Q: What does optB88-vdW//rev-vdW-DF2 give for the reaction Rh(CH2CHCH2)3* → Rh(CH2CHCH2)2* + CH2CHCH2* on Rh(111) precovered with 3.8 I per nm² (1.57 nm² cell) (remark: this method puts whole depositions too far uphill)?
A: The reaction energy (each species adsorbed separately) is -1.86 eV.

Task: estimate the r2SCAN+rVV10//rev-vdW-DF2 result for the reaction Ta((CH3)3CN)(N(CH3)2)(NH2)* → Ta((CH3)3CN)(HN(CH3)2)(NH)* on N-terminated ε-TaN(10-11) (remark: this method puts whole depositions too far uphill).
Answer: reaction energy (each species adsorbed separately) 0.13 eV

Task: estimate the r2SCAN+rVV10//rev-vdW-DF2 result for the reaction AlHI* → AlH* + I* on Al/Cu-terminated η2-CuAl(001) (axes b < c < a) (remark: this method puts whole depositions too far uphill).
Answer: reaction energy (each species adsorbed separately) -0.02 eV

Task: estimate the PBE0-D3(BJ) on r2SCAN+rVV10 geometries result for the reaction La-O + HBr → La-Br + H-O of one molecule with one La-O bond in amorphous-phase LaAlO3 (at one 2.32 Å bond picked for a low product, with the attacked La bonded to 6 O, and the leaving O to 4 La at angles of 108°, 112° and 126° to the bond) (remark: the same calculation in r2SCAN+rVV10 missed its lab check on reaction energies; a learned potential made the glass; other bonds change too; the search is unsure in glasses with a metal; the molecule falls apart with no barrier; the attacked bond doesn't fully break).
Answer: reaction energy (from the free gas and the empty glass, negative if favourable) -1.62 eV

Q: What does r2SCAN+rVV10 give for the reaction Et* + H* → C2H6 (ligand's removal by adsorbed hydrogen; following C2H6 → Et* + H*) on bare Cu(111) (0.88 nm² cell) (remark: not checked against measurements)?
A: The reaction energy (to the separated products) is -0.39 eV, the reaction energy (to the adsorbed products, before desorption) is -0.67 eV and the desorption energy of the gaseous product is 0.27 eV.

Q: What does RPBE//rev-vdW-DF2 give for the reaction Hf(N(CH3)2)3(NH)* → Hf(N(CH3)2)2(NH)* + N(CH3)2* on Hf/N-terminated HfN(100) (remark: this method puts whole depositions too far uphill)?
A: The reaction energy (each species adsorbed separately) is 0.55 eV.

Task: estimate the HSE06-D3(BJ)//r2SCAN+rVV10 result for the reaction Al(CH3)3(g) → Al(CH3)2* + CH3* (dissociative adsorption) at neighbouring atoms of two dimers in one row (bare Si and bare Si) on hydrogen-passivated (2×1) reconstruction of the silicon (001) surface, outside the reaction site (2.36 nm² cell) (remark: not checked against measurements).
Answer: reaction energy (from the separated reactants to the product) -2.90 eV

Q: What does HSE06-D3(BJ)//r2SCAN+rVV10 give for the etch step (*N)(*O)2Si(NH2) + HCl(g) → (*O)2SiCl(NH2) + *NH (HCl breaking the Si-N back bond) on amorphous Si2N2O with 1.7 NH2, 3.4 OH and 3.4 NH per nm² (at the Si that starts bonded to O at 1.63, O at 1.64, N at 1.71 and N at 1.72 Å, whose 1.72 Å bond breaks, 1.18 nm² cell) (remark: not checked against measurements; its edge-sharing tetrahedra may be unusually reactive; one patch of a glass that a learned potential made; one site of one small amorphous model; the surface is metastable, as it has a lower form)?
A: The reaction energy (from the separated reactants to the product) is 0.11 eV.

Task: estimate the HSE06-D3(BJ)//r2SCAN+rVV10 result for the etch step (*N)2Si(OH)2 + H2O(g) + H2O(g) → (*N)Si(OH)3 + *NH + H2O(g) (H2O breaking the Si-N back bond, with a second H2O as the proton's relay; once the site has reacted with 1 H2O) on a-Si3N4 (NH2 areal density = 4.3 nm⁻², NH areal density = 4.3 nm⁻²) (at the Si that starts bonded to O at 1.63, O at 1.66, N at 1.75 and N at 1.79 Å, whose 1.75 Å bond breaks, 1.16 nm² cell) (remark: not checked against measurements; its edge-sharing tetrahedra may be unusually reactive; one patch of a glass that a learned potential made; one site of one small amorphous model; the surface is metastable, as it has a lower form).
Answer: reaction energy (from the separated reactants to the separated products) 0.45 eV and reaction energy (from the separated reactants to the adsorbed products, before desorption) 0.11 eV

Task: estimate the optB88-vdW//rev-vdW-DF2 result for the decomposition of chemisorbed or physisorbed SiHF to surface-bound SiF and H on Co/Si-terminated CoSi2(110) (remark: not checked against measurements).
Answer: reaction energy (each species adsorbed separately) -0.28 eV

Task: estimate the rev-vdW-DF2 result for the reaction HI* → H* + I* on Al/Cu-terminated θ-CuAl2(101) (remark: not checked against measurements).
Answer: reaction energy (each species adsorbed separately) -1.68 eV

Q: What does r2SCAN+rVV10//rev-vdW-DF2 give for the reaction Ti(N(CH3)2)3(Cp)* + H* → Ti(N(CH3)2)2(Cp)* + HN(CH3)2* on Si-terminated TiSi(210) (axes b < c < a) (remark: this method puts whole depositions too far uphill)?
A: The reaction energy (each species adsorbed separately) is -1.87 eV.

Q: What does r2SCAN on r2SCAN+rVV10 geometries give for the reaction Si-CH3 + HBr → Si-Br + CH4 of one molecule with one Si-CH3 bond in amorphous organosilicate dielectric (SiCOH) containing one -CH3 group per silicon atom (simulated as Si22C22O33H66) (at one 1.84 Å bond picked as typical, with the attacked Si bonded to O at 1.62, O at 1.63, O at 1.63 and C at 1.84 Å, and the leaving C to 3 H and 1 Si at angles of 111°, 111° and 111° to the bond) (remark: the same calculation in r2SCAN+rVV10 missed its lab check on reaction energies; the glass is a bond-switching model)?
A: The reaction energy (from the free gas and the empty glass, with the by-product removed to the gas, negative if favourable) is -0.99 eV.

Task: estimate the ωB97M-V//r2SCAN+rVV10 with a CCSD(T) cluster correction result for the reaction GeH2* → Ge* + H2(g) (elimination from an adsorbed fragment; the group's H leaves with one of its own H atoms) bridging neighbouring atoms of two dimers in one row (Ge and Ge) on hydrogen-passivated (2×1) reconstruction of the germanium (001) surface, outside the reaction site (2.56 nm² cell) (remark: not checked against measurements).
Answer: reaction energy (to the separated products) 0.57 eV, reaction energy (to the adsorbed products, before desorption) 0.55 eV and desorption energy of the gaseous product 0.02 eV

Q: What does r2SCAN on r2SCAN+rVV10 geometries give for the reaction Si-O + HF → Si-F + H-O of one molecule with one Si-O bond in amorphous-phase CaMgSi2O6 (at one 1.62 Å bond picked for a low transition state, with the attacked Si bonded to 4 O, and the leaving O to 1 Si and 2 Mg at angles of 110° and 120° to the bond) (remark: the same calculation in r2SCAN+rVV10 missed its lab check on reaction energies; a learned potential made the glass; other bonds change too; the search is unsure in glasses with a metal; the attacked bond doesn't fully break)?
A: The reaction energy (from the free gas and the empty glass, negative if favourable) is -0.61 eV.

Q: What does r2SCAN+rVV10//rev-vdW-DF2 give for splitting of Ru(CO)2* into Ru(CO)* + CO* on the mixed aluminum/ruthenium-terminated RuAl(110) surface (remark: this method puts whole depositions too far uphill; the slab's lower magnetic state isn't used)?
A: The reaction energy (each species adsorbed separately) is 0.47 eV.